[r2SCANh] AgYPo2 (Fd-3m): computed bandgap = 1.5 eV
[r2SCAN meta-GGA] monoclinic Sr2TeSeV4O16 (C2/m, No. 12), under uniaxial strain of +1.5% in the [100] direction, other dimensions fixed: electron effective mass m* = 1.12 m_0
[DFT-LDA] monoclinic Ni2P2O7 (C2/m, No. 12): maximum atom-resolved spin moment = 1.605 Bohr magnetons
[r2SCAN meta-GGA] Ca2CdO3 (P-3m1): ΔHf = -2.6 eV per atom